TbFeO3 in Pnma was studied in DFT (r2SCAN), where its density equals 7.74 g/cm³ and its energy above competing phases equals -8 meV/atom. In the lab, it shows a density of 7.66 g/cm³ (orthorhombic perovskite).